First-principles data

BaPt2AsSb [P21/m], (010) surface, 4.6 Å film | DFT-HSE06 | workfunction: 3.38 eV
hexagonal S₈Ta₂VW [P6̄m2, No. 187], Br-for-S substitution (Br_S) (site 4 of 4), sublattice concentration 1/24 | PBEsol+DMFT | largest paramagnetic-state d-shell local moment at long times: 0.581 μ_B | highest instantaneous on-site magnetic moment of the d electrons: 1.841 μ_B
orthorhombic O₂PdRb₂(010) surface [Immm, No. 71], thickness t = 9.2 Å | HSE12s | valence band maximum below the vacuum level: 3.94 eV
tetragonal Fe₄Ir₅V₄(100) surface [I4/m, No. 87], thickness t = 14.1 Å | DFT-PBEsol (remark: doubtful) | average nearest-neighbor distance ⟨d_NN⟩: 2.429 Å | separation of the film's two opposite outermost atomic planes: 13.71 Å | minimum interatomic distance: 2.276 Å
hexagonal PdS₂V [P6̄m2, No. 187] | vdW-DF2 | electronic DOS in a window of about ±0.4 eV centered on the Fermi energy: 0.641 states/eV per atom
monoclinic Pt₃SSe₇V [Pm, No. 6], neutral Se vacancy defect (Va_Se) (site 6 of 7), supercell of 24 atoms | PBEsol+DMFT | largest paramagnetic-state d-shell local moment at long times: 1.207 μ_B | highest instantaneous on-site magnetic moment of the d electrons: 2.122 μ_B
tetragonal AlGa₂Ni₃(110) surface [P4/mmm, No. 123], thickness t = 4.0 Å | DFT-r2SCAN | workfunction: 4.87 eV
BaSr2O3 [Immm], (100) surface, 5.5 Å film | DFT-HSE06 | valence band maximum below the vacuum level: 3.35 eV
TiCu3AgAl [Amm2] | OFR2 (remark: doubtful: it includes the strain energy of another functional's geometry) | mixing energy relative to TiCu₄Al and TiAg₄Al in the Cmmm structure: 44.85 meV atom⁻¹
Cs2La2SSe3 [P3m1], As substituting for Se (site 2 of 3), 16.7% As | r2SCAN+D3(BJ)-ATM | net spin magnetization integrated over the cell: 1 μ_B | largest local spin magnetic moment μ_spin: 0.679 μ_B
monoclinic ordered Sn₀.₁₂₅Ge₀.₂₅Si₀.₆₂₅ [Pm, No. 6], Ga-for-Ge substitution (Ga_Ge) (next to 3 Si and 1 Sn), sublattice concentration 1/8 | GAM (remark: doubtful: it includes the strain energy of another functional's geometry) | energy of substitution: 0.55 eV
Al2PAs [P-4m2], neutral As vacancy, 32-atom cell, from the pure elements | DFT-r2SCAN | formation energy: 4.30 eV